First-principles data

Q: What does PBEsol give for a neutral Nb-on-Au antisite in Nb2RhAu2 (Immm) (35-atom cell, from the pure elements)?
A: The formation enthalpy is 0.61 eV.

Task: estimate the BEEF-vdW result for a neutral vacant Ni site in Co2Ni3Cu (P-3m1) (36-atom supercell, referenced to the pure elements) (remark: doubtful: it includes the strain energy of another functional's geometry).
Answer: formation enthalpy 1.30 eV

Task: estimate the r2SCAN result for a neutral Cu interstitial in Sc4ZrCu (P4/mmm) (24-atom supercell, referenced to the pure elements).
Answer: formation enthalpy 0.57 eV

Task: estimate the mBEEF result for a neutral vacant As site (3-fold site) in LaAs5 (P2_1/m) (36-atom supercell, As-rich conditions) (remark: doubtful: it includes the strain energy of another functional's geometry).
Answer: formation enthalpy 0.53 eV

Task: estimate the SCAN+rVV10 result for a neutral Al antisite on the Ir site in Ir2Al3 (P-3m1) (45-atom supercell, Al-rich conditions) (remark: doubtful: it includes the strain energy of another functional's geometry).
Answer: formation enthalpy -1.54 eV

Task: estimate the r2SCAN result for a neutral vacant Ca site (site 1 of 3) in Ca5MnSe6 (C2/m) (36-atom supercell, referenced to the pure elements).
Answer: formation enthalpy 6.09 eV

Task: estimate the PET-OMat-S (machine-learned potential) result for a neutral vacant Ag site (site 1 of 2) in Ag2PbSnCl6 (R3) (30-atom supercell, referenced to the pure elements).
Answer: formation enthalpy 0.34 eV

Task: estimate the rev-vdW-DF2 result for a neutral vacant Bi site in Ba2Bi (I4/mmm) (30-atom supercell, Bi-rich conditions) (remark: doubtful: it includes the strain energy of another functional's geometry).
Answer: formation enthalpy 3.35 eV